First-principles data

1. CdCs2ClF3 (Immm): PBE+D3(BJ) mean atomic volume 25.0 A^3/atom
2. GaAl2InP4 (Cm): DFT (PBEsol) (remark: doubtful: it includes the strain energy of another functional's geometry) InGa3P4–InAl3P4 mixing energy (Cm endmembers as reference) 0.652 meV atom⁻¹
3. CdZn2Se3 (P3m1), Cl substituting for Se (next to 3 Cd and 1 Zn), 1 in 12: DFT (PBE) (remark: doubtful: it includes the strain energy of another functional's geometry) substitution energy E_sub 0.43 eV
4. Al4InP3As2 (Cm), (0 1 0) face, slab thickness = 8.0 Å: PBE+D4 E_vac − E_CBM 4.24 eV